Computed values

rhombohedral CsLaZn2Br8 in R-3 by r²SCAN+rVV10 => m*_DOS (electrons) 31 m_0, effective density of states for electrons at T = 300 K 4.4e+21 per cm³, splitting between the lowest and second-lowest conduction bands 0.01 eV, hole effective mass 5.9 m_0, effective hole mass for density of states calculations 8.9 m_0, valence band effective density of states N_v at 300 K 6.6e+20 per cm³
triclinic CuZnW2O8 in P1 by r²SCAN => m*_DOS (electrons) 15 m_0, effective density of states for electrons at T = 300 K 1.4e+21 per cm³, energy distance to the next-lowest conduction band with the same spin orientation 1.51 eV, hole effective mass 11 m_0, effective hole mass for density of states calculations 7.4 m_0, valence band effective density of states N_v at 300 K 5.1e+20 per cm³
Na2SrMnBr6 in R3 by r²SCAN+U+rVV10 => m*_DOS (electrons) 0.23 m_0, effective density of states for electrons at T = 300 K 2.7e+18 per cm³, energy distance to the next-lowest conduction band with the same spin orientation 1.67 eV, separation between the spin-up and spin-down conduction band minima 0.23 eV, hole effective mass 6.7 m_0, effective hole mass for density of states calculations 8.9 m_0
triclinic C10H6BrNO2 in P-1 by r²SCAN+rVV10 => m*_DOS (electrons) 5.5 m_0, effective density of states for electrons at T = 300 K 3.2e+20 per cm³, splitting between the lowest and second-lowest conduction bands 0.14 eV, hole effective mass 4.3 m_0, effective hole mass for density of states calculations 4.9 m_0, valence band effective density of states N_v at 300 K 2.7e+20 per cm³
monoclinic C8H16N2O6Zn in P21/c by r²SCAN+rVV10 => m*_DOS (electrons) 8.2 m_0, effective density of states for electrons at T = 300 K 5.9e+20 per cm³, splitting between the lowest and second-lowest conduction bands 0.00 eV, hole effective mass 3.6 m_0, effective hole mass for density of states calculations 9.1 m_0, valence band effective density of states N_v at 300 K 6.9e+20 per cm³
tetragonal RbNa2AsO4 in I-42m by r²SCAN => m*_DOS (electrons) 0.45 m_0, effective density of states for electrons at T = 300 K 7.5e+18 per cm³, splitting between the lowest and second-lowest conduction bands 3.49 eV, hole effective mass 6.9 m_0, effective hole mass for density of states calculations 15 m_0, valence band effective density of states N_v at 300 K 1.5e+21 per cm³
NiCN2 in P63/mmc by r²SCAN => m*_DOS (electrons) 6.5 m_0, effective density of states for electrons at T = 300 K 4.2e+20 per cm³, energy distance to the next-lowest conduction band with the same spin orientation 0.19 eV, hole effective mass 0.87 m_0, effective hole mass for density of states calculations 2.4 m_0, valence band effective density of states N_v at 300 K 9.1e+19 per cm³
tetragonal Sr2MnAsO6 in I4/m by r²SCAN+U => m*_DOS (electrons) 0.94 m_0, effective density of states for electrons at T = 300 K 2.3e+19 per cm³, energy distance to the next-lowest conduction band with the same spin orientation 4.97 eV, separation between the spin-up and spin-down conduction band minima 1.40 eV, hole effective mass 0.94 m_0, effective hole mass for density of states calculations 0.69 m_0
CdI2-type SiS2 by r²SCAN+rVV10 => m*_DOS (electrons) 2.4 m_0, effective density of states for electrons at T = 300 K 9.1e+19 per cm³, splitting between the lowest and second-lowest conduction bands 3.51 eV, hole effective mass 0.59 m_0, effective hole mass for density of states calculations 4.0 m_0, valence band effective density of states N_v at 300 K 2e+20 per cm³
monoclinic Ca3Co2O7 in Cc by r²SCAN+U => m*_DOS (electrons) 5.5 m_0, effective density of states for electrons at T = 300 K 3.3e+20 per cm³, energy distance to the next-lowest conduction band with the same spin orientation 0.02 eV, hole effective mass 5.0 m_0, effective hole mass for density of states calculations 7.0 m_0, valence band effective density of states N_v at 300 K 4.6e+20 per cm³
monoclinic Tl3VCl7 in Cm by r²SCAN+U+rVV10 => m*_DOS (electrons) 2.7 m_0, effective density of states for electrons at T = 300 K 1.1e+20 per cm³, energy distance to the next-lowest conduction band with the same spin orientation 0.11 eV, separation between the spin-up and spin-down conduction band minima 1.17 eV, hole effective mass 1.3 m_0, effective hole mass for density of states calculations 2.7 m_0
monoclinic K3Tl2InO6 in C2/m by r²SCAN => m*_DOS (electrons) 0.34 m_0, effective density of states for electrons at T = 300 K 4.9e+18 per cm³, splitting between the lowest and second-lowest conduction bands 2.85 eV, hole effective mass 3.0 m_0, effective hole mass for density of states calculations 9.6 m_0, valence band effective density of states N_v at 300 K 7.4e+20 per cm³
rhombohedral Ca2TaWO6 in R3 by r²SCAN+U => m*_DOS (electrons) 1.5 m_0, effective density of states for electrons at T = 300 K 4.8e+19 per cm³, energy distance to the next-lowest conduction band with the same spin orientation 0.11 eV, hole effective mass 3.2 m_0, effective hole mass for density of states calculations 10 m_0, valence band effective density of states N_v at 300 K 8.2e+20 per cm³
wolframite-type MgMoO4 by r²SCAN => m*_DOS (electrons) 2.2 m_0, effective density of states for electrons at T = 300 K 7.9e+19 per cm³, splitting between the lowest and second-lowest conduction bands 0.36 eV, hole effective mass 2.9 m_0, effective hole mass for density of states calculations 4.6 m_0, valence band effective density of states N_v at 300 K 2.5e+20 per cm³
triclinic V6F13 in P-1 by r²SCAN+U => m*_DOS (electrons) 14 m_0, effective density of states for electrons at T = 300 K 1.3e+21 per cm³, energy distance to the next-lowest conduction band with the same spin orientation 0.00 eV, separation between the spin-up and spin-down conduction band minima 2.85 eV, hole effective mass 9.3 m_0, effective hole mass for density of states calculations 9.6 m_0
cubic ZnIn2Se4 in Fd-3m by r²SCAN+rVV10 => m*_DOS (electrons) 0.078 m_0, effective density of states for electrons at T = 300 K 5.5e+17 per cm³, splitting between the lowest and second-lowest conduction bands 0.51 eV, hole effective mass 1.1 m_0, effective hole mass for density of states calculations 7.3 m_0, valence band effective density of states N_v at 300 K 5e+20 per cm³